First-principles data

1. gallium(III) arsenide, complex formed by Zn at the Ga position and an interstitial H atom, charge 0, atom: As with 1 H at 1.52 Å and 3 Ga at 2.46 Å, 1.5 Å from the defect: r2SCAN ground-state q_Bader(As) -0.23 e, change in As Bader charge relative to the perfect crystal 0.44 e
2. CuAu-I ordered InGaAs2 (space group P-4m2), complex formed by Sn at the In position and a Ga vacancy, In and Ga in alternate (001) planes (the real alloy is mostly random), charge -2, atom: As with 1 Ga at 2.42 Å and 2 In at 2.60 Å, 2.2 Å from the defect: r2SCAN ground-state q_Bader(As) -0.55 e, change in As Bader charge relative to the perfect crystal 0.14 e